Calculated properties

With r2SCAN, we obtain for La4Ni3Al16 (No. 123) a mean Bader basin volume (La) of 21.8 Å³, a mean Bader basin volume (Ni) of 25.6 Å³ and a mean Bader basin volume (Al) of 17.1 Å³.